Calculated properties

hydroxylated low-quartz SiO2(0001) with 9.7 geminal Si-OH per nm², etch step (*O)Si(OH)3 + HCOOH(g) → *OH + Si(OCHO)(OH)3(g) (HCOOH breaking the last Si-O back bond; once the site has reacted with 1 H2O), lateral cell area of 1.44 nm²
functional: RPBE//r²SCAN+rVV10
remark: not checked against measurements
binding energy of the reactant on the surface before reaction (negative if bound): -0.43 eV
ΔE_rxn (separated reactants → separated products): 0.04 eV
reaction energy before product desorption, relative to the separated reactants: 0.14 eV
product desorption energy: -0.10 eV

Si(111) with one H on each top Si atom, etch step (*Si)SiH3 + H2O(g) → *SiH + SiH3(OH)(g) (H2O breaking the last Si-Si back bond), lateral cell area of 1.15 nm²
functional: rev-vdW-DF2//r²SCAN+rVV10
remark: not checked against measurements
binding energy of the reactant on the surface before reaction (negative if bound): -0.12 eV
ΔE_rxn (separated reactants → separated products): -0.41 eV
reaction energy before product desorption, relative to the separated reactants: -0.60 eV
product desorption energy: 0.19 eV